Simulation summary

At the r2SCAN+rVV10 level, a-Ti12.1Ge10.5Hf8.8La2.4O66.3 (remark: a learned potential made the glass) shows a density of 5.61 g/cm³.
At the r2SCAN+rVV10 level, amorphous gallium-arsenic-tellurium (10 at.% Ga, 16 at.% As and 74 at.% Te) (remark: a learned potential made the glass; this method failed its lab check; its conductivities tend to be low) shows a Allen-Feldman thermal conductivity (600 K) of 0.132 W/(m K).